Relaxed structures from a DFT study of an ordered monolayer of the carboxylic acid C8H8O2 (R-COOH → RCOO* + ½ H2, R = benzyl) on bare Mo(110)

They can include metastable forms, forms that only their symmetry keeps from distorting, and reference structures, such as a clean host or a free molecule. Many lattices were held, and may come from another functional. Learned potentials proposed many of the starting structures, and made any amorphous part.

A slab (16 C, 14 H, 24 Mo and 4 O atoms), relaxed in rev-vdW-DF2 with the first 12 atoms held:
58
Lattice="5.4456 7.7012 0 -3.6304 2.5671 0 0 0 36" pbc="T T F"
Mo -1.815 1.284 1
Mo 0.908 1.284 1
Mo 0 3.851 1
Mo 2.723 3.851 1
Mo 1.815 6.418 1
Mo 4.538 6.418 1
Mo 0 0 3.223
Mo -0.908 2.567 3.223
Mo 1.815 2.567 3.223
Mo 0.908 5.134 3.223
Mo 3.63 5.134 3.223
Mo 2.723 7.701 3.223
Mo -1.802 1.298 5.441
Mo -0.011 3.846 5.443
Mo -0.893 6.432 5.437
Mo 4.528 6.415 5.445
Mo 0.903 1.278 5.482
Mo 1.811 6.412 5.48
Mo -3.621 2.562 7.579
Mo 1.761 2.59 7.565
Mo 0.915 5.126 7.57
Mo 2.667 7.723 7.569
Mo -0.93 2.515 7.807
Mo -0.022 7.649 7.803
O -1.622 3.95 9.319
O 2.896 6.506 9.321
O -0.313 1.186 9.42
O 0.577 6.293 9.408
C 0.799 1.979 9.603
C 1.681 7.088 9.596
H 1.731 3.56 10.639
H 2.586 8.679 10.623
C 0.849 2.908 10.792
H -0.029 3.572 10.762
C 1.716 8.023 10.787
H 0.814 8.65 10.758
H -2.412 2.776 11.552
C 1.838 7.363 12.142
C 0.938 2.266 12.164
H -0.255 6.83 12.287
H 3.946 7.81 12.327
C -2.512 3.467 12.394
C 0.715 6.836 12.793
C 3.064 7.385 12.82
H 0.689 4.192 13.09
C 0.839 3.125 13.266
C -2.44 2.976 13.702
H -2.291 1.909 13.869
C 0.813 6.375 14.108
C 3.165 6.92 14.131
C 0.917 2.641 14.568
H -0.081 5.992 14.607
H 4.13 6.954 14.642
C -2.542 3.84 14.791
C 2.035 6.423 14.782
H 0.828 3.335 15.409
H -2.479 3.446 15.809
H 2.108 6.067 15.813

A slab (16 C, 14 H, 24 Mo and 4 O atoms), relaxed in rev-vdW-DF2 with the first 12 atoms held:
58
Lattice="-8.1684 0 0 -0.9076 -5.1342 0 0 0 36" pbc="T T F"
Mo -8.168 -3.851 1
Mo -5.446 -3.851 1
Mo -2.723 -3.851 1
Mo -6.353 -1.284 1
Mo -3.63 -1.284 1
Mo -0.908 -1.284 1
Mo -7.261 -2.567 3.223
Mo -4.538 -2.567 3.223
Mo -1.815 -2.567 3.223
Mo -5.446 0 3.223
Mo -2.723 0 3.223
Mo 0 0 3.223
Mo -2.724 -3.862 5.441
Mo -8.158 -3.834 5.436
Mo -6.351 -1.295 5.442
Mo -3.622 -1.267 5.438
Mo -5.446 -3.856 5.477
Mo -0.909 -1.288 5.475
Mo -6.353 -5.129 7.569
Mo -4.506 -2.618 7.569
Mo -1.817 -2.562 7.563
Mo -8.138 -0.05 7.564
Mo -7.29 -2.603 7.788
Mo -2.754 -0.035 7.797
O -5.722 -2.806 9.319
O -1.182 -0.229 9.324
O -5.142 -5.059 9.406
O -0.605 -2.486 9.385
C -4.768 -3.753 9.61
C -0.226 -1.177 9.595
H -8.11 -4.959 10.708
H -6.638 -1.499 10.732
H -2.996 -4 10.768
C -3.93 -3.423 10.834
H -3.677 -2.352 10.753
C -7.541 -0.872 10.802
H -1.228 -2.787 11.622
C -4.602 -3.702 12.164
C -8.191 -1.074 12.157
H -2.918 -0.575 12.306
C -0.927 -2.11 12.425
H -5.449 -1.728 12.369
C -4.416 -4.934 12.8
C -5.337 -2.713 12.825
H -7.99 -4.567 13.02
C -7.802 -0.235 13.208
C -1.443 -2.288 13.711
H -2.164 -3.089 13.893
C -5.866 -2.943 14.096
C -4.023 -0.029 14.077
C -0.138 -0.42 14.496
H -6.428 -2.152 14.596
H -3.853 -0.991 14.561
C -5.658 -4.168 14.73
C -1.047 -1.448 14.752
H -8.894 -4.885 15.3
H -6.058 -4.345 15.731
H -1.453 -1.587 15.757

A slab (16 C, 14 H, 24 Mo and 4 O atoms), relaxed in rev-vdW-DF2 with the first 12 atoms held:
58
Lattice="0 7.7012 0 -5.4456 0 0 0 0 36" pbc="T T F"
Mo -4.538 1.284 1
Mo -1.815 1.284 1
Mo -2.723 3.851 1
Mo 0 3.851 1
Mo -3.63 6.418 1
Mo -0.908 6.418 1
Mo -2.723 0 3.223
Mo 0 0 3.223
Mo -3.63 2.567 3.223
Mo -0.908 2.567 3.223
Mo -4.538 5.134 3.223
Mo -1.815 5.134 3.223
Mo -4.546 1.272 5.426
Mo -0.903 6.443 5.449
Mo -1.818 1.273 5.479
Mo -5.444 3.848 5.467
Mo -2.716 3.846 5.459
Mo -3.641 6.422 5.465
Mo -3.64 2.532 7.61
Mo -4.509 5.115 7.619
Mo -1.76 5.147 7.551
Mo -0.916 2.603 7.666
Mo -5.414 7.7 7.681
Mo -2.763 7.683 7.683
O -3.819 3.889 9.286
O -1.472 3.908 9.332
C -2.647 3.204 9.55
O -2.415 7.127 9.689
O -0.203 7.496 9.797
C -1.298 7.092 10.325
H -3.472 1.633 10.713
C -2.663 2.375 10.817
H -1.71 1.823 10.854
H -0.679 5.52 11.543
H -4.787 3.918 11.582
C -1.298 6.429 11.678
H -4.37 0.148 11.933
H -2.323 6.085 11.88
C -2.844 3.147 12.107
C -4.022 3.862 12.363
C -4.982 0.176 12.839
H -0.961 2.488 12.936
C -0.775 7.224 12.854
C -1.877 3.056 13.115
C -4.235 4.454 13.609
H -5.16 4.999 13.804
C -4.526 0.842 13.98
H -3.568 1.36 13.958
C -1.531 7.237 14.033
H -2.492 6.724 14.051
C -2.094 3.639 14.367
C -3.278 4.331 14.619
H -1.333 3.537 15.145
C -1.067 0.183 15.178
C -5.283 0.842 15.154
H -3.456 4.784 15.599
H -4.913 1.363 16.04
H -1.678 0.181 16.085

A slab (16 C, 14 H, 28 Mo and 4 O atoms), relaxed in rev-vdW-DF2 with the first 14 atoms held:
62
Lattice="-9.076 2.5671 0 -0.9076 -5.1342 0 0 0 36" pbc="T T F"
Mo -2.723 -3.851 1
Mo -9.076 -1.284 1
Mo -6.353 -1.284 1
Mo -3.63 -1.284 1
Mo -0.908 -1.284 1
Mo -7.261 1.283 1
Mo -4.538 1.284 1
Mo -7.261 -2.567 3.223
Mo -4.538 -2.567 3.223
Mo -1.815 -2.567 3.223
Mo -8.168 0 3.223
Mo -5.446 0 3.223
Mo -2.723 0 3.223
Mo 0 0 3.223
Mo -2.698 -3.84 5.434
Mo -9.076 -1.288 5.423
Mo -6.339 -1.265 5.443
Mo -3.648 -1.272 5.475
Mo -0.911 -1.268 5.477
Mo -7.259 1.273 5.477
Mo -4.546 1.269 5.455
Mo -7.298 -2.564 7.577
Mo -4.546 -2.576 7.563
Mo -1.846 -2.613 7.619
Mo -8.212 -0.032 7.575
Mo -2.774 0.035 7.619
Mo -9.07 2.557 7.685
Mo -5.5 -0.044 7.823
O -2.514 -1.338 9.248
O -8.59 1.232 9.343
O -4.852 -1.435 9.375
O -6.249 1.399 9.368
C -7.469 2.017 9.542
C -3.699 -0.702 9.592
H -9.372 -1.54 10.565
H -7.602 -1.44 10.614
C -8.451 -2.139 10.705
C -3.633 0.029 10.911
H -2.721 0.653 10.895
H -4.486 0.724 10.977
H -2.413 -2.457 11.236
H -0.285 -1.337 11.767
C -8.445 -2.781 12.075
C -2.927 -2.114 12.137
C -3.611 -0.889 12.123
C -8.562 1.479 12.471
H -6.635 -1.773 12.694
C -7.436 -2.458 12.989
H -2.365 -3.86 13.279
C -2.892 -2.9 13.29
C -4.257 -0.471 13.294
H -4.804 0.475 13.297
C -8.571 0.936 13.756
H -9.375 0.258 14.05
C -7.455 -2.989 14.282
C -3.526 -2.466 14.457
C -4.206 -1.247 14.455
C -7.565 1.27 14.666
H -6.663 -2.718 14.985
H -3.494 -3.083 15.359
H -4.712 -0.895 15.359
H -7.578 0.85 15.675

A slab (16 C, 14 H, 28 Mo and 4 O atoms), relaxed in rev-vdW-DF2 with the first 14 atoms held:
62
Lattice="-9.076 2.5671 0 -0.9076 -5.1342 0 0 0 36" pbc="T T F"
Mo -2.723 -3.851 1
Mo -9.076 -1.284 1
Mo -6.353 -1.284 1
Mo -3.63 -1.284 1
Mo -0.908 -1.284 1
Mo -7.261 1.283 1
Mo -4.538 1.284 1
Mo -7.261 -2.567 3.223
Mo -4.538 -2.567 3.223
Mo -1.815 -2.567 3.223
Mo -8.168 0 3.223
Mo -5.446 0 3.223
Mo -2.723 0 3.223
Mo 0 0 3.223
Mo -6.362 -1.282 5.426
Mo -4.558 1.269 5.438
Mo -2.698 -3.83 5.454
Mo -9.07 -1.293 5.47
Mo -3.633 -1.275 5.456
Mo -0.902 -1.293 5.47
Mo -7.261 1.276 5.482
Mo -7.249 -2.572 7.647
Mo -4.592 -2.517 7.581
Mo -8.142 -0.01 7.601
Mo -2.658 -0.016 7.551
Mo -1.836 -2.628 7.663
Mo -5.377 0.035 7.674
Mo -0.086 -0.009 7.672
O -3.291 -2.302 9.311
O -3.962 -0.051 9.303
O -8.69 1.451 9.511
C -4.279 -1.375 9.561
O -7.531 -2.829 9.743
C -7.639 1.729 10.237
H -6.086 -1.113 10.629
H -1.159 -4.195 10.775
C -5.107 -1.597 10.804
H -5.326 -2.675 10.872
H -3.038 0.251 11.415
C -7.684 1.451 11.709
C -0.886 -4.093 11.831
H -8.314 0.565 11.891
H -1.971 -2.241 12.022
C -4.573 -1.103 12.136
H -6.663 1.231 12.062
C -3.552 -0.156 12.291
C -1.354 -2.982 12.536
C -9.15 -2.48 12.459
H -5.994 -2.349 13.18
C -5.205 -1.6 13.288
C -3.182 0.278 13.568
H -3.289 -4.123 13.673
C -8.839 -2.312 13.816
C -1.032 -2.815 13.885
H -8.211 -3.053 14.319
H -1.398 -1.941 14.428
C -9.317 -1.207 14.524
C -4.844 -1.16 14.56
C -3.827 -0.214 14.703
H -5.354 -1.564 15.438
H -9.064 -1.093 15.581
H -3.529 0.137 15.695

A slab (16 C, 14 H, 28 Mo and 4 O atoms), relaxed in rev-vdW-DF2 with the first 14 atoms held:
62
Lattice="0 7.7012 0 -6.3532 2.5671 0 0 0 36" pbc="T T F"
Mo -1.815 1.284 1
Mo -5.446 3.851 1
Mo -2.723 3.851 1
Mo 0 3.851 1
Mo -3.63 6.418 1
Mo -0.908 6.418 1
Mo -4.538 8.985 1
Mo 0 0 3.223
Mo -3.63 2.567 3.223
Mo -0.908 2.567 3.223
Mo -4.538 5.134 3.223
Mo -1.815 5.134 3.223
Mo -5.446 7.701 3.223
Mo -2.723 7.701 3.223
Mo -2.718 3.833 5.435
Mo -0.004 3.886 5.434
Mo -3.644 6.392 5.43
Mo -1.816 1.282 5.472
Mo -5.444 3.844 5.464
Mo -0.904 6.413 5.482
Mo -4.523 8.99 5.456
Mo -4.475 5.135 7.533
Mo -6.299 2.599 7.63
Mo -0.895 2.595 7.595
Mo -2.798 7.677 7.583
Mo -3.68 2.538 7.683
Mo -1.835 5.174 7.685
Mo -5.468 7.695 7.679
O -0.665 1.22 9.294
O -3.003 1.259 9.319
C -1.819 1.922 9.565
O -1.621 5.475 9.731
O -5.737 7.999 9.768
C -0.51 5.593 10.354
H -2.515 3.562 10.723
C -1.793 2.741 10.841
H -0.788 3.187 10.907
H -3.158 6.664 11.246
H -0.402 7.135 11.746
C -0.52 6.031 11.794
H -4.226 2.33 11.951
C -2.104 2.007 12.126
C -3.033 6.101 12.174
H -5.962 8.216 12.276
H -0.04 1.586 12.604
C -3.427 1.924 12.578
C -1.756 5.698 12.593
H -5.139 6.118 12.613
C -1.079 1.507 12.939
C -4.15 5.8 12.953
C -1.627 5.009 13.806
C -3.716 9.072 13.826
H -0.635 4.688 14.14
C -1.369 0.942 14.183
C -4.013 5.117 14.164
H -4.751 9.031 14.179
C -2.744 4.726 14.593
C -2.688 8.582 14.634
H -0.558 0.553 14.807
H -4.894 4.891 14.771
H -2.623 4.18 15.531
H -2.917 8.142 15.608

A slab (16 C, 14 H, 28 Mo and 4 O atoms), relaxed in rev-vdW-DF2 with the first 14 atoms held:
62
Lattice="-9.076 2.5671 0 -0.9076 -5.1342 0 0 0 36" pbc="T T F"
Mo -2.723 -3.851 1
Mo -9.076 -1.284 1
Mo -6.353 -1.284 1
Mo -3.63 -1.284 1
Mo -0.908 -1.284 1
Mo -7.261 1.283 1
Mo -4.538 1.284 1
Mo -7.261 -2.567 3.223
Mo -4.538 -2.567 3.223
Mo -1.815 -2.567 3.223
Mo -8.168 0 3.223
Mo -5.446 0 3.223
Mo -2.723 0 3.223
Mo 0 0 3.223
Mo -9.07 -1.301 5.426
Mo -6.348 -1.269 5.435
Mo -2.706 -3.867 5.458
Mo -5.452 -3.845 5.464
Mo -3.646 -1.3 5.455
Mo -0.883 -1.267 5.463
Mo -7.262 1.291 5.491
Mo -2.757 0.01 7.544
Mo -1.777 -2.652 7.553
Mo -7.238 -2.535 7.574
Mo -4.509 -2.529 7.636
Mo -8.118 -0.039 7.613
Mo -5.397 0.027 7.712
Mo -0.049 -0.064 7.833
O -3.056 -2.817 9.256
O -5.909 1.386 9.321
O -1.61 0.042 9.378
O -8.236 1.117 9.413
C -2.133 -3.789 9.574
C -6.989 0.549 9.573
H -0.719 -2.608 10.637
H -5.792 -0.77 10.733
C -1.341 -3.498 10.831
H -7.52 -1.146 10.785
C -6.798 -0.316 10.812
H -9.745 -1.79 10.998
H -2.858 -1.295 11.391
H -6.088 -3.438 11.791
C -2.202 -3.248 12.052
C -6.933 0.458 12.109
C -2.906 -2.042 12.19
C -6.017 1.463 12.458
H -8.675 -0.642 12.761
H -0.788 0.008 12.99
C -7.974 0.16 12.997
C -2.242 -4.184 13.091
C -3.628 -1.778 13.354
H -4.16 -0.826 13.455
C -7.071 -2.972 13.658
H -6.361 -2.183 13.909
C -8.114 0.851 14.201
C -2.955 -3.914 14.262
C -3.647 -2.71 14.397
C -7.212 1.863 14.531
H -8.938 0.596 14.875
H -2.063 0.482 15.067
H -4.201 -2.497 15.314
H -8.231 -2.713 15.464

A slab (8 C, 7 H, 16 Mo and 2 O atoms), relaxed in rev-vdW-DF2 with the first 8 atoms held:
33
Lattice="-5.4456 0 0 -0.9076 -5.1342 0 0 0 36" pbc="T T F"
Mo -5.446 -3.851 1
Mo -2.723 -3.851 1
Mo -3.63 -1.284 1
Mo -0.908 -1.284 1
Mo -4.538 -2.567 3.223
Mo -1.815 -2.567 3.223
Mo -2.723 0 3.223
Mo 0 0 3.223
Mo -3.638 -1.281 5.421
Mo -5.422 -3.862 5.475
Mo -2.716 -3.863 5.485
Mo -0.919 -1.295 5.459
Mo -6.23 -5.118 7.634
Mo -1.85 -2.466 7.576
Mo -4.466 -2.547 7.665
Mo -2.637 -0.04 7.699
O -6.038 -3.44 9.065
O -3.83 -3.907 9.375
C -5.1 -4.46 9.483
H -5.143 -0.89 10.62
C -5.483 -5.1 10.82
H -2.963 -2.184 10.845
H -6.191 -4.412 11.313
C -2.679 -1.447 11.603
C -3.406 -0.256 11.728
H -1.058 -2.649 12.355
C -1.608 -1.711 12.458
C -3.942 -4.475 12.722
H -4.493 -3.536 12.827
C -1.247 -0.799 13.451
C -2.874 -4.743 13.581
H -0.406 -1.011 14.116
H -2.602 -4.015 14.349

A slab (8 C, 7 H, 16 Mo and 2 O atoms), relaxed in rev-vdW-DF2 with the first 8 atoms held:
33
Lattice="-5.4456 0 0 -0.9076 -5.1342 0 0 0 36" pbc="T T F"
Mo -5.446 -3.851 1
Mo -2.723 -3.851 1
Mo -3.63 -1.284 1
Mo -0.908 -1.284 1
Mo -4.538 -2.567 3.223
Mo -1.815 -2.567 3.223
Mo -2.723 0 3.223
Mo 0 0 3.223
Mo -5.475 -3.861 5.45
Mo -2.725 -3.841 5.428
Mo -3.616 -1.296 5.471
Mo -0.9 -1.3 5.481
Mo -3.541 -5.097 7.589
Mo -0.9 -5.068 7.613
Mo -4.488 -2.584 7.623
Mo -1.815 -2.555 7.718
O -4.605 -1.175 9.218
O -2.267 -1.221 9.368
C -3.454 -1.911 9.537
H -4.16 -3.634 10.601
H -2.006 -4.885 10.796
C -3.652 -2.686 10.841
H -4.382 -2.104 11.43
C -1.707 -4.147 11.547
C -2.429 -2.954 11.681
H -4.632 -0.231 12.288
C -6.082 -4.424 12.4
C -2.045 -2.045 12.676
H -2.595 -1.106 12.791
C -5.717 -3.522 13.399
C -0.979 -2.324 13.533
H -4.879 -3.745 14.066
H -0.701 -1.603 14.305

A slab (8 C, 7 H, 16 Mo and 2 O atoms), relaxed in rev-vdW-DF2 with the first 8 atoms held:
33
Lattice="5.4456 0 0 -1.8152 5.1342 0 0 0 36" pbc="T T F"
Mo 0.908 1.284 1
Mo 3.63 1.284 1
Mo 0 3.851 1
Mo 2.723 3.851 1
Mo 0 0 3.223
Mo 2.723 0 3.223
Mo -0.908 2.567 3.223
Mo 1.815 2.567 3.223
Mo 0.92 1.275 5.402
Mo 3.618 1.307 5.489
Mo 0.002 3.861 5.491
Mo 2.695 3.86 5.475
Mo -0.845 2.526 7.558
Mo 3.545 5.125 7.636
Mo 2.592 0.05 7.691
Mo 1.742 2.495 7.723
O 3.306 3.405 9.037
O 1.141 3.975 9.39
C 2.433 4.483 9.472
H 0.191 0.461 10.642
C 2.834 5.118 10.788
H 3.926 0.795 10.973
H -0.632 3.35 11.395
C 2.884 4.156 11.951
C 3.99 3.309 12.117
H 0.983 4.769 12.772
C 1.844 4.104 12.886
C 4.048 2.426 13.196
H -0.533 1.768 13.312
C 1.907 3.229 13.973
C 3.008 2.385 14.129
H 1.092 3.21 14.7
H 3.06 1.695 14.975

A slab (8 C, 7 H, 16 Mo and 2 O atoms), relaxed in rev-vdW-DF2 with the first 8 atoms held:
33
Lattice="-5.4456 0 0 -0.9076 -5.1342 0 0 0 36" pbc="T T F"
Mo -5.446 -3.851 1
Mo -2.723 -3.851 1
Mo -3.63 -1.284 1
Mo -0.908 -1.284 1
Mo -4.538 -2.567 3.223
Mo -1.815 -2.567 3.223
Mo -2.723 0 3.223
Mo 0 0 3.223
Mo -3.603 -1.273 5.444
Mo -0.905 -1.297 5.433
Mo -5.458 -3.846 5.471
Mo -2.728 -3.838 5.481
Mo -4.573 -2.55 7.625
Mo -2.734 -0.066 7.623
Mo -0.09 -0.038 7.601
Mo -1.825 -2.579 7.69
O -4.445 -3.963 9.232
O -1.341 -3.882 9.335
C -5.584 -3.21 9.532
C -5.493 -2.462 10.849
H -0.769 -1.628 10.832
H -4.486 -2.015 10.91
H -3.989 -4.57 11.754
C -5.772 -3.376 12.023
C -4.902 -4.429 12.341
H -2.173 -2.39 12.535
C -1.487 -3.205 12.786
C -4.285 -0.155 13.401
H -3.599 -0.971 13.645
C -1.776 -4.06 13.852
C -0.908 -5.109 14.159
H -2.689 -3.913 14.434
H -0.227 -0.655 14.984
